La on Hf's site in monoclinic HfO2 (P21/c) (charge +2, spin 3/2, about C1 symmetry, nucleus: Hf with 7 O at 2.00 to 2.31 Å, 6.61 Å from the atom with the most spin) was studied in DD-PBE0 on HSE06 geometries (remark: a lower, rearranged state exists; the isotropic part lacks core polarization), where its ¹⁷⁷Hf Fermi contact hyperfine interaction equals -7.65 MHz and its dipolar ¹⁷⁷Hf hyperfine coupling constant T (A∥ = a_iso + 2T) equals 0.40 MHz.
Within DD-PBE0 on HSE06 geometries, the V_O–N_O pair in hafnon (hafnium silicate) (charge +2, spin 1/2, about Cs symmetry, nucleus: Hf with 6 O at 2.04 to 2.32 Å and 1 N at 2.20 Å, 2.2 Å from the atom with the most spin) (remark: the isotropic part lacks core polarization) is found to have a ¹⁷⁷Hf Fermi contact hyperfine interaction of -24.8 MHz and a dipolar ¹⁷⁷Hf hyperfine coupling constant T (A∥ = a_iso + 2T) of -1.35 MHz.
A F_O center in HZO (Pc) (polar orthorhombic phase, Hf and Zr in alternate (001) planes, charge 0, spin 1/2, on the O site with 1 Hf and 2 Zr at a mean 2.11 Å, about C1 symmetry, nucleus: Hf with 7 O at 2.04 to 2.27 Å, 3.49 Å from the atom with the most spin) was studied in DD-PBE0 on HSE06 geometries (remark: hardly checked against measurements for such a metal; the isotropic part lacks core polarization), where its ¹⁷⁷Hf Fermi contact hyperfine interaction equals 6.97 MHz and its dipolar ¹⁷⁷Hf hyperfine coupling constant T (A∥ = a_iso + 2T) equals -0.37 MHz.